With r²SCAN, we obtain for Mg at the Rh(111)/TiN(111) coincidence interface with Ti-terminated TiN (areal solute density 1/1.00 nm⁻², commensurate 16:13 surface cells, θ = 13.9°, ε(TiN) = -0.4%, -0.4%) (remark: not checked against measurements; an idealized interface, with no sites tried inside the TiN; the conductor would break within itself first) a surface segregation energy E_seg^surf relative to substitution in bulk Rh, solute on the Rh fracture surface (negative if bound) of -0.75 eV.

Calculations on the reaction CHNH2* → CHNH* + H* on Si-terminated IrSi(011) (axes b < a < c) with harmonic transition-state theory on r2SCAN+rVV10//rev-vdW-DF2 (remark: the same calculation in rev-vdW-DF2 missed its lab check on barriers) yield a log10(k1/s⁻¹), forward step, T = 200 °C of 6.5, a log10(k1/s⁻¹), forward step, T = 300 °C of 7.6, a log10(k1/s⁻¹), forward step, T = 400 °C of 8.5 and a log10(k_rev/s⁻¹) at 300 °C, per site at unit coverages of 2.2.

Calculations on a free-standing (100) slab of polar orthorhombic (Pca21) Hf0.5Zr0.5O2 with 8 cation layers (polar axis: c, cation order: alternating Hf/Zr planes, in-plane lattice: relaxed, areas: as cut, adsorbates: none, face labels: by as-cut polarization) with r2SCAN+rVV10 (remark: not checked against measurements; the film left that phase as it relaxed, and what it became depends on the search) yield a d_7,8 (cation layers numbered from the P+ surface) of 2.461 Å.

With PBE0-D3(BJ)//ωB97X-D3(BJ), we obtain for the reactant complex of the gas-phase ligand exchange RhCl(CO)2 + Al(N(CH3)2)3 → Rh(N(CH3)2)(CO)2 + Al(N(CH3)2)2Cl (singlet) (remark: not checked against measurements) a ΔH(298 K) relative to separated reactants of -161.3 kJ mol⁻¹.

Calculations on the gas-phase ion-pair formation e⁻ + InCpMe2 → InMe2⁺ + Cp⁻ + e⁻ with PBE0-D3(BJ)//ωB97X-D3(BJ) (remark: not checked against measurements) yield a thermodynamic threshold energy at 0 K of 6.60 eV.

Calculations on a Zn atom (bonded to 4 O; 3.48 Å from the defect) at an O vacancy (charge 0; the missing O was bonded to 4 Zn; nearest metals Zn at 1.5 Å, Zn at 1.5 Å, Zn at 1.8 Å, Ga at 2.9 Å and Zn at 3.0 Å) in gallium zinc oxide (amorphous, 1 Ga per 2 Zn) with LAK on r2SCAN geometries (remark: such values missed their lab check; a learned potential made the glass) yield an electric quadrupole interaction constant C_Q(⁶⁷Zn) of 17.2 MHz.

With ωB97M-V without VV10//ωB97X-D3(BJ), we obtain for gaseous ScS (name: scandium monosulfide) (remark: not checked against measurements) a mean static electronic polarizability volume α′ of 19.5 Å³.

Calculations on the attack of aqueous HF on Si(GeH3)F2–H (molecular model of SiGe) with Si–H bond rupture (3 additional explicit water molecules, 1 M etchant, associative mechanism) with LC-ωPBE-D3(BJ)/SMD//B3LYP-D4 (remark: this method missed its lab check; in ωB97M-V/SMD it lies below a neighboring minimum, so is no barrier from that side) yield a first transition-state free energy with respect to infinitely separated reactants (silicon–fluorine bond formation and hydrogen transfer, 25 °C) of 26.2 kJ mol⁻¹.

Calculations on F-atom loss on electron ionization of gaseous C2F5 (products: C2F4⁺ + F + 2 e⁻) (parent molecule: pentafluoroethyl radical) with B2GP-PLYP-D3(BJ)//ωB97X-D3(BJ) (remark: not checked against measurements) yield a thermodynamic threshold energy at 0 K of 12.97 eV.

With transition-state theory on rev-vdW-DF2//r2SCAN+rVV10, we obtain for the reaction HfCl4 → HfCl3* + Cl* at a full inhibitor layer of butyl(dimethylamino)dimethylsilane (bound by SiMe2(nBu)(NMe2) → SiC8H20N* + ½ H2; 1.3 per nm²) on bare Cu(111) (1.48 nm² cell, gas at 10 Pa) (remark: not checked against measurements; from a constrained structure, not a true saddle; the product can fall back, so it assumes a further step that takes 1 s; the top may be a constrained point on the way into the layer; with estimated vibrations) a log10 of the site-normalized net reaction rate in s⁻¹ at 150 °C, with competing channels neglected of -7.2, a log10 of the site-normalized net reaction rate in s⁻¹ at 250 °C, with competing channels neglected of -8.2 and a log10 of the site-normalized net reaction rate in s⁻¹ at 350 °C, with competing channels neglected of -8.8.

Calculations on OSiO* on Co/Si-terminated CoSi(100) with rev-vdW-DF2 yield a q_Bader(ads) of -1.37 e, an adsorption-induced work function shift Δφ for a surface area of 1.17 nm² per adsorbate of 0.25 eV and a largest harmonic frequency of the adsorbed species of 782 1/cm.

With r2SCAN+rVV10, we obtain for an adatom of H on free-standing monolayer WS2 (2H) under 2% biaxial tension a q at EF = E_VBM + Eg/2 of 1 e.